Formula; Space group; System; Functional; Remark; Calculated band-gap energy [eV]; lab value
Zn6GaAl3O12; Cm; +2% biaxial strain in the (001) plane, other dimensions held; mBJ; -; 3.01; -
WTi3Si4; Pmm2, orthorhombic; -; LDA; -; 0.00; -
CuAlCr4S8; F-43m; -; PBE; doubtful: the gap is so narrow that the bands may be crossed or inverted; 0.08; -
wurtzite SiGe; P63mc; -; HSE06@PBE; -; 0.96; Si0.5Ge0.5 (alloy, amorphous): optical gap = 1.45 eV (film, hydrogenated a-Si,Ge:H, about 50 at.% Ge, glow discharge, Tauc plot)
NbSe2; -; sheet, +2.4% biaxial strain in its plane; WC; -; 0.00; -
Sn2SSe3; C2, monoclinic; -; HSE06@PBE; -; 2.04; -
InAsSTe2; -; 2D slab; PBE; doubtful: the gap is so narrow that the bands may be crossed or inverted; 0.03; -
MgScGe2; Amm2, orthorhombic; +1.6% equibiaxial strain in (001); r2SCAN; -; 0.00; -